| formula | case | theory | remark | log10 of the fraction of collisions leading to reaction at 100 °C (high-pressure limit) | log10 of the fraction of collisions leading to reaction at 200 °C (high-pressure limit) | log10 of the fraction of collisions leading to reaction at 300 °C (high-pressure limit) | log10 of the fraction of collisions leading to reaction at 400 °C (high-pressure limit) |
|---|---|---|---|---|---|---|---|
| gas-phase reaction MoO2(acac)2 + SiH(NH2)3 → MoH(O)2(acac) + Si(NH2)3(OC(CH3)(CHC(O)(CH3))) | second reactant: a molecular model of a hydride on nitride; surface modeled: silicon nitride; acac: acetylacetonate | transition-state theory with Eckart tunneling on ωB97M-V//ωB97X-D3(BJ) (ωB97X-V for some structures) | not checked against measurements; part of the path wasn't followed, so the barrier may be higher | -21.3 | -18.2 | -16.2 | -14.7 |
| the gas-phase protolysis InF3 + CH3SH → In(CH3S)F2 + HF | - | transition-state theory with Eckart tunneling on ωB97M-V//ωB97X-D3(BJ) | this method missed its lab check on rates; in ωB97M-V at 300 °C it's limited by collisions, so only an upper bound; overstated, as the saddle lies below the reactants | 0.0 | 0.0 | 0.0 | -0.2 |
| protonolysis reaction MoCl4(g) + HBr(g) → MoBrCl3(g) + HCl(g) | - | transition-state theory with Eckart tunneling on ωB97M-V//ωB97X-D3(BJ) | this method missed its lab check on rates | -11.1 | -9.4 | -8.2 | -7.4 |
| protonolysis reaction Hf(CH3O)Cl3(g) + CH3OH(g) → Hf(CH3O)2Cl2(g) + HCl(g) | - | transition-state theory with Eckart tunneling on ωB97M-V//ωB97X-D3(BJ) | this method missed its lab check on rates | -5.8 | -5.6 | -5.5 | -5.3 |
| reaction of Ni(tmeda)Cl2 with Cl in the gas phase to form Ni(CH3N(CH2)CH2CH2N(CH3)CH3)Cl2 + HCl | tmeda: tetramethylethylenediamine | transition-state theory with Eckart tunneling on ωB97M-V//ωB97X-D3(BJ) | not checked against measurements; spin-contaminated; part of the path wasn't followed, so the barrier may be higher; a lower saddle may exist | -13.0 | -11.1 | -9.8 | -8.9 |
| the gas-phase abstraction Cu(P(CH3)3)(acac) + H → Cu(P(CH2)(CH3)2)(acac) + H2 | acac: acetylacetonate | transition-state theory with Eckart tunneling on ωB97M-V//ωB97X-D3(BJ) | not checked against measurements | -6.7 | -5.8 | -5.2 | -4.7 |
| the gas-phase ligand exchange PtH2(CH3)Cp + AlH3 → PtH3Cp + AlH2(CH3) | - | transition-state theory with Eckart tunneling on ωB97M-V//ωB97X-D3(BJ) | not checked against measurements; one step's saddle wasn't found in DFT | -9.2 | -8.2 | -7.5 | -7.0 |
| gas-phase formation of NiH2 and SiH3Cl from NiHCl and SiH4 via ligand exchange | - | transition-state theory with Eckart tunneling on ωB97M-V//ωB97X-D3(BJ) | not checked against measurements | -10.7 | -9.1 | -8.1 | -7.3 |
| gas-phase ligand exchange MoHCp(CO)3 + Zn(C2H5)2 → Mo(C2H5)Cp(CO)3 + ZnH(C2H5) | - | transition-state theory with Eckart tunneling on ωB97M-V//ωB97X-D3(BJ) | not checked against measurements; a lower saddle may exist | -33.5 | -27.9 | -24.1 | -21.5 |
| gas-phase abstraction Mo((CH3)3CN)2Cl2 + OH → Mo(CH3C(CH2)(CH3)N)((CH3)3CN)Cl2 + H2O | - | transition-state theory with Eckart tunneling on ωB97M-V//ωB97X-D3(BJ) | not checked against measurements | -3.5 | -3.6 | -3.7 | -3.7 |
| gas-phase formation of BBr(CH2CH3)2 and Zn(C2H5)Br from BBr2CH2CH3 and Zn(C2H5)2 via ligand exchange | - | transition-state theory with Eckart tunneling on ωB97M-V//ωB97X-D3(BJ) | not checked against measurements; overstated, as the saddle lies below the reactants | -7.0 | -7.0 | -7.0 | -7.0 |
| gas-phase protolysis Ru(CH2CHCH2)2(cod) + N2H4 → Ru(CH2CHCH2)(NH2NH)(cod) + CH3CHCH2 | cod: 1,5-cyclooctadiene | transition-state theory with Eckart tunneling on ωB97M-V//ωB97X-D3(BJ) | this method missed its lab check on rates; a far lower saddle may exist | -19.4 | -16.5 | -14.6 | -13.2 |
| the gas-phase protolysis Si(CH3)(N(CH3)2)(OCH3)2 + CH3OH → Si(N(CH3)2)(OCH3)3 + CH4 | - | transition-state theory with Eckart tunneling on ωB97M-V//ωB97X-D3(BJ) | this method missed its lab check on rates | -29.4 | -24.8 | -21.6 | -19.3 |
| the gas-phase abstraction Ta((CH3)3CN)(N(CH3)2)3 + CH3 → Ta((CH3)3CN)(CH3NCH2)(N(CH3)2)2 + CH4 | - | transition-state theory with Eckart tunneling on ωB97M-V//ωB97X-D3(BJ) | not checked against measurements | -8.1 | -7.3 | -6.7 | -6.3 |
| the gas-phase oxidative addition Cu(hfac) + CH3CH2I → Cu(C2H5)(hfac)I | hfac: hexafluoroacetylacetonate | transition-state theory with Eckart tunneling on ωB97M-V//ωB97X-D3(BJ) | this method missed its lab check on rates; overstated, as the saddle lies below the reactants; may be far slower at low pressure; backside and radical paths weren't searched | -1.7 | -2.6 | -3.2 | -3.6 |
| gas-phase abstraction by NH2 from the cobalt complex Co(tmeda)Cl2, yielding Co(CH3N(CH2)CH2CH2N(CH3)CH3)Cl2 and NH3 | tmeda: tetramethylethylenediamine | transition-state theory with Eckart tunneling on ωB97M-V//ωB97X-D3(BJ) | not checked against measurements | -13.9 | -12.6 | -11.6 | -10.8 |